Calculated properties

1. orthorhombic Sc3Ni4Si4 (space group Immm), r²SCAN geometry, a < b < c setting: LAK ρλ along the a axis at constant λ 16.9 ×10⁻¹⁶ Ω m², resistivity–mean free path product for transport along b, constant-λ approximation 35.1 ×10⁻¹⁶ Ω m², c-axis ρ₀λ figure of merit in the constant-mean-free-path approximation 23.3 ×10⁻¹⁶ Ω m², product of bulk resistivity and electron mean free path ρ0λ (constant λ, conductivity averaged over directions) 23.0 ×10⁻¹⁶ Ω m²
2. monoclinic YCBr (space group C2/m), at the r2SCAN equilibrium geometry, lattice constants ordered b < a < c: LAK (remark: without dispersion, so weakly bound layers or chains may lie too far apart) product of bulk resistivity and electron mean free path ρ0λ (constant λ, conductivity averaged over directions) 27.3 ×10⁻¹⁶ Ω m²
3. La2BiN (space group P4/nmm), r2SCAN structure: r2SCAN (remark: without dispersion, so weakly bound layers or chains may lie too far apart; its Fermi surface is small, so slight doping could change this greatly; it has a gap, or nearly one, in some functional, so may be no metal) ρλ along the a axis at constant λ 440 ×10⁻¹⁶ Ω m², c-axis ρ₀λ figure of merit in the constant-mean-free-path approximation 386 ×10⁻¹⁶ Ω m², product of bulk resistivity and electron mean free path ρ0λ (constant λ, conductivity averaged over directions) 420 ×10⁻¹⁶ Ω m²
4. orthorhombic AuTe2Cl (space group Cmcm), after r2SCAN structural relaxation, unit cell with a < c < b: r2SCAN with spin–orbit coupling (remark: without dispersion, so weakly bound layers or chains may lie too far apart; its Fermi surface is small, so slight doping could change this greatly) ρλ along the a axis at constant λ 110 ×10⁻¹⁶ Ω m², resistivity–mean free path product for transport along b, constant-λ approximation 3090 ×10⁻¹⁶ Ω m², c-axis ρ₀λ figure of merit in the constant-mean-free-path approximation 138 ×10⁻¹⁶ Ω m², product of bulk resistivity and electron mean free path ρ0λ (constant λ, conductivity averaged over directions) 180 ×10⁻¹⁶ Ω m²